Simulation summary

cubic BaF2 (space group Fm-3m)
functional: GGA-PBEsol
wavenumber of the lowest-lying optical phonon at the Brillouin zone centre (negative if imaginary): 182.8 1/cm
direction-averaged optical dielectric constant: 2.404
directionally averaged long-wavelength refractive index: 1.551
birefringence (ne − no): 0.000
lab value: electronic permittivity = 2.16, refractive index = 1.475 (cubic, at 589 nm)